Calculations on the Hf1 O4 Zr1 (100) surface (Pmmn) (3.6 Å film) with HSE06@PBE yield an IP of 7.31 eV.

Calculations on the Ge3 Si2 Sn1 (100) surface (Pmn2$_1$) (4.0 Å film, hydrogen-capped) with r2SCAN yield an IP of 5.13 eV.

Calculations on a slab model of the (110) surface of As1 In1 (about 9 Å thick) with PBE+D4 yield an IP of 4.88 eV.

Calculations on a 2D sheet of Ga6 S2 Se1 Te3 with PBE (remark: doubtful) yield an IP of 5.64 eV.

With PBE, we obtain for the (001) surface of strontianite (SrCO3) (Pnma) (17.0 Å film) an IP of 4.49 eV.

Calculations on a (101) film of LiMgN (about 12 Å thick, with Ag for the outermost Li) with PBEsol yield an IP of 3.20 eV.

Calculations on the Cd1 S2 Zn1 (11-20) surface (R3m) (4.0 Å film) with PBE yield an IP of 6.09 eV.

With LDA, we obtain for the (001) surface of Sc2GaN3 (I4/mmm) (13.2 Å film) an IP of 3.87 eV.

Calculations on the Ba1 Cl4 Sr1 (101) surface (P4/mmm) (12.3 Å film) with r2SCAN yield an IP of 7.44 eV.

Calculations on the Al1 In1 N5 Sc2 Y1 (010) surface (Imm2) (6.9 Å film) with r2SCAN yield an IP of 3.91 eV.

Calculations on the Al1 In1 O3 (10-10) surface (P6$_3$/mmc) (8.5 Å film) with PBE0@PBE yield an IP of 7.36 eV.

Calculations on the (11-20) surface of Ga3P2Sb (P3m1) (6.0 Å film) with HSE06 yield an IP of 5.50 eV.